Within DFT-r2SCAN, Co<sub>4</sub>Mn<sub>2</sub>SbAs (R-3m, #166) is found to have a density of 8.96 g/cm³, an energy above competing phases of 44 meV/atom, a cohesive energy of 4.01 eV/atom and a states at Fermi level of 0.23 per eV per atom.